First-principles data

Formula & Space group & Case & Method & Remark & net magnetic moment μ [μB per atom] \\
\hline
orthorhombic NaLiMn$_{2}$S$_{4}$ & Pmm2 & - & AM05 & not the ground state & 0.99 \\
PtNi5 & Cmmm & spins ferromagnetic & DFT (PBEsol) & - & 0.60 \\
hexagonal PdNi & P$\bar{6}$m2 & -0.75% biaxial strain in the (10-10) plane & DFT (PBE) & - & 0.56 \\
orthorhombic CoPb$_{3}$S$_{4}$ & Cmmm & on the lattice of SnPb3S4 & DFT (PBE) & - & 0.37 \\
Re3Co3Pt2 & P-6m2 & +1.5% shear strain between [11-20] and [0001] & DFT (PBEsol) & - & 0.32 \\
tetragonal CoSbO$_{3}$ & P4mm & +1.6% biaxial strain in the (001) plane, other dimensions held & rev-vdW-DF2 & - & 0.00 \\
KMnO4S & Pnma, orthorhombic & - & PBE+U & - & 0.00 \\
orthorhombic Ti$_{2}$NbWCo$_{8}$ & Pmm2 & +2% biaxial strain in the (010) plane & DFT (PBEsol) & - & 0.26 \\
HfFeSi2 & Immm & - & DFT (PBE) & - & 0.00 \\
trigonal Mo$_{4}$Cr$_{2}$InO$_{17}$ & P$\bar{3}$m1 & - & PBE+U & - & 0.12 \\
spinel MgTi$_{2}$O$_{4}$ & - & -1% biaxial strain in the (001) plane & HSEsol & - & 0.29 \\
orthorhombic Mn$_{2}$FeGe & Ama2 & -3% uniaxial strain along [001] & DFT (PBE) & - & 1.22 \\